Simulation summary

Calculations on pyridine adsorbed on amorphous SiO2 with 4.1 OH per nm² (1.45 nm² cell) with transition-state theory on optB88-vdW//r2SCAN+rVV10 (remark: not checked against measurements; one patch of a glass that a learned potential made; the slab has a lower form) yield an Arrhenius Ea for molecular desorption at 250 °C of 1.23 eV, a log10 k_des (k_des in s⁻¹) for desorption of the intact molecule at 150 °C of 2.1, a log10 k_des (k_des in s⁻¹) for desorption of the intact molecule at 250 °C of 4.9, a log10 k_des (k_des in s⁻¹) for desorption of the intact molecule at 350 °C of 6.8 and a log10 k_des (k_des in s⁻¹) for desorption of the intact molecule at 450 °C of 8.1.

Calculations on Hf(NO3)4 adsorbed on a full inhibitor layer of acetic acid (bound by AcOH → C2H3O2* + ½ H2; 7.6 per nm²) on pristine Ru(0001) (1.57 nm² periodic slab model) with transition-state theory on optB88-vdW//r2SCAN+rVV10 (remark: not checked against measurements; the adsorbed precursor is ionized, so this holds only at about one per cell; with estimated vibrations) yield an Arrhenius Ea for molecular desorption at 250 °C of 0.96 eV, a log10 k_des (k_des in s⁻¹) for desorption of the intact molecule at 150 °C of 6.2, a log10 k_des (k_des in s⁻¹) for desorption of the intact molecule at 250 °C of 8.4 and a log10 k_des (k_des in s⁻¹) for desorption of the intact molecule at 350 °C of 9.9.

Calculations on HfCl4 adsorbed on a full inhibitor layer of (dimethylamino)trimethylsilane (bound by SiMe3(NMe2) + H* → SiC3H9* + C2H7N; 2.8 per nm²), less one molecule per cell, on Cu2O(100) model of the Cu native oxide, with 5.6 bridging OH sites per nm² (1.43 nm² periodic slab model) with transition-state theory on rev-vdW-DF2//r2SCAN+rVV10 (remark: not checked against measurements; with estimated vibrations) yield an Arrhenius Ea for molecular desorption at 250 °C of 1.33 eV, a log10 k_des (k_des in s⁻¹) for desorption of the intact molecule at 150 °C of 2.1, a log10 k_des (k_des in s⁻¹) for desorption of the intact molecule at 250 °C of 5.2 and a log10 k_des (k_des in s⁻¹) for desorption of the intact molecule at 350 °C of 7.2.

Calculations on trichloro(cyclopentadienyl)hafnium adsorbed on a full inhibitor layer of acetic acid (bound by AcOH + NH2* → C2H3O2* + NH3; 4.3 per nm²) on amorphous Si3N4 with 4.3 NH2 and 4.3 NH per nm² (1.16 nm² cell) with transition-state theory on ωB97M-V//r2SCAN+rVV10 (remark: not checked against measurements; one patch of a glass that a learned potential made; the slab has a lower form; with estimated vibrations) yield an Arrhenius Ea for molecular desorption at 250 °C of 1.24 eV, a log10 k_des (k_des in s⁻¹) for desorption of the intact molecule at 150 °C of 5.9, a log10 k_des (k_des in s⁻¹) for desorption of the intact molecule at 250 °C of 8.8 and a log10 k_des (k_des in s⁻¹) for desorption of the intact molecule at 350 °C of 10.7.

With transition-state theory on r2SCAN+rVV10, we obtain for MoOCl4 adsorbed on a full inhibitor layer of aniline (bound by aniline → C6H6N* + ½ H2; 2.0 per nm²) on bare W(110) (1.48 nm² cell) (remark: not checked against measurements; with estimated vibrations) an Arrhenius Ea for molecular desorption at 400 °C of 5.58 eV, a lg(A/s⁻¹) for desorption of the undissociated molecule, T = 400 °C of 18.0, a log10 k_des (k_des in s⁻¹) for desorption of the intact molecule at 250 °C of -35.9, a log10 k_des (k_des in s⁻¹) for desorption of the intact molecule at 400 °C of -23.8 and a log10 k_des (k_des in s⁻¹) for desorption of the intact molecule at 550 °C of -16.2.

With transition-state theory on rev-vdW-DF2//r2SCAN+rVV10, we obtain for trimethoxy(propyl)silane adsorbed on amorphous TiO2 with 4.1 OH per nm² (1.46 nm² cell) (remark: not checked against measurements; one patch of a glass that a learned potential made) an Arrhenius Ea for molecular desorption at 250 °C of 1.06 eV, a log10 k_des (k_des in s⁻¹) for desorption of the intact molecule at 150 °C of 7.8, a log10 k_des (k_des in s⁻¹) for desorption of the intact molecule at 250 °C of 10.2, a log10 k_des (k_des in s⁻¹) for desorption of the intact molecule at 350 °C of 11.9 and a log10 k_des (k_des in s⁻¹) for desorption of the intact molecule at 450 °C of 13.0.

Calculations on tetrakis(dimethylamido)hafnium adsorbed on a full inhibitor layer of trimethoxy(phenyl)silane (bound by SiPh(OMe)3 + H* → SiC8H11O2* + CH4O; 2.5 per nm²), less one molecule per cell, on amorphous HfO2 with 6.7 OH/nm² (1.19 nm² periodic slab model) with transition-state theory on ωB97M-V//r2SCAN+rVV10 (remark: not checked against measurements; one patch of a glass that a learned potential made; the reference layer relaxed to a lower form; with estimated vibrations) yield an Arrhenius Ea for molecular desorption at 250 °C of 0.99 eV, a log10 k_des (k_des in s⁻¹) for desorption of the intact molecule at 150 °C of 7.2, a log10 k_des (k_des in s⁻¹) for desorption of the intact molecule at 250 °C of 9.5 and a log10 k_des (k_des in s⁻¹) for desorption of the intact molecule at 350 °C of 11.0.

With transition-state theory on r2SCAN+rVV10, we obtain for MoOCl4 adsorbed on a full inhibitor layer of ethanol (bound by EtOH → C2H5O* + ½ H2; 6.7 per nm²) on clean TiN (100) facet (1.78 nm² periodic slab model) (remark: not checked against measurements; each molecule is taken to wait as the bound ion; the adsorbed precursor is ionized, so this holds only at about one per cell; with estimated vibrations) an Arrhenius Ea for molecular desorption at 400 °C of 1.63 eV, a lg(A/s⁻¹) for desorption of the undissociated molecule, T = 400 °C of 16.6, a log10 k_des (k_des in s⁻¹) for desorption of the intact molecule at 250 °C of 0.8, a log10 k_des (k_des in s⁻¹) for desorption of the intact molecule at 400 °C of 4.4 and a log10 k_des (k_des in s⁻¹) for desorption of the intact molecule at 550 °C of 6.6.

With transition-state theory on optB88-vdW//r2SCAN+rVV10, we obtain for tricarbonyl(cycloheptatriene)molybdenum adsorbed on a full inhibitor layer of acetic acid (bound by AcOH + OH* → C2H3O2* + H2O; 5.4 per nm²), less one molecule per cell, on amorphous Al2O3 with 7.2 OH/nm² (1.11 nm² periodic slab model) (remark: not checked against measurements; one patch of a glass that a learned potential made; the reference layer relaxed to a lower form; the slab has a lower form; with estimated vibrations) an Arrhenius Ea for molecular desorption at 250 °C of 0.95 eV, a log10 k_des (k_des in s⁻¹) for desorption of the intact molecule at 150 °C of 6.6, a log10 k_des (k_des in s⁻¹) for desorption of the intact molecule at 250 °C of 8.8 and a log10 k_des (k_des in s⁻¹) for desorption of the intact molecule at 350 °C of 10.2.

With transition-state theory on optB88-vdW//r2SCAN+rVV10, we obtain for HfI4 adsorbed on NH2/NH3-terminated AlN(0001), with NH2 on 3/4 and NH3 on 1/4 of the topmost Al atoms (1.00 nm² periodic slab model) (remark: not checked against measurements; the polar slab has an unscreened field) an Arrhenius Ea for molecular desorption at 250 °C of 1.42 eV, a log10 k_des (k_des in s⁻¹) for desorption of the intact molecule at 150 °C of 2.5, a log10 k_des (k_des in s⁻¹) for desorption of the intact molecule at 250 °C of 5.7, a log10 k_des (k_des in s⁻¹) for desorption of the intact molecule at 350 °C of 7.9 and a log10 k_des (k_des in s⁻¹) for desorption of the intact molecule at 450 °C of 9.5.

With transition-state theory on r2SCAN+rVV10, we obtain for MoO2Cl2 adsorbed on a full inhibitor layer of butylphosphonic acid (bound by BuPO3H2 → PC4H10O3* + ½ H2; 5.9 per nm²) on bare Mo(110) (1.54 nm² cell) (remark: not checked against measurements; the adsorbed precursor is ionized, so this holds only at about one per cell; with estimated vibrations) an Arrhenius Ea for molecular desorption at 400 °C of 0.61 eV, a lg(A/s⁻¹) for desorption of the undissociated molecule, T = 400 °C of 16.4, a log10 k_des (k_des in s⁻¹) for desorption of the intact molecule at 250 °C of 10.5, a log10 k_des (k_des in s⁻¹) for desorption of the intact molecule at 400 °C of 11.9 and a log10 k_des (k_des in s⁻¹) for desorption of the intact molecule at 550 °C of 12.7.

With transition-state theory on r2SCAN+rVV10, we obtain for HfCl4 adsorbed on a full inhibitor layer of butanethiol (bound by BuSH + OH* → C4H9S* + H2O; 4.1 per nm²) on amorphous MoO3 with 4.1 OH/nm² (model of the native oxide on Mo) (1.46 nm² periodic slab model) (remark: not checked against measurements; one patch of a glass that a learned potential made; with estimated vibrations) an Arrhenius Ea for molecular desorption at 250 °C of 0.55 eV, a lg(A/s⁻¹) for desorption of the undissociated molecule, T = 250 °C of 17.8, a log10 k_des (k_des in s⁻¹) for desorption of the intact molecule at 150 °C of 11.2 and a log10 k_des (k_des in s⁻¹) for desorption of the intact molecule at 250 °C of 12.5.

With transition-state theory on optB88-vdW//r2SCAN+rVV10, we obtain for 1,2,4-triazole adsorbed on pristine Cu(111) (0.88 nm² periodic slab model) (remark: not checked against measurements) an Arrhenius Ea for molecular desorption at 250 °C of 0.70 eV, a log10 k_des (k_des in s⁻¹) for desorption of the intact molecule at 150 °C of 8.1, a log10 k_des (k_des in s⁻¹) for desorption of the intact molecule at 250 °C of 9.7, a log10 k_des (k_des in s⁻¹) for desorption of the intact molecule at 350 °C of 10.8 and a log10 k_des (k_des in s⁻¹) for desorption of the intact molecule at 450 °C of 11.6.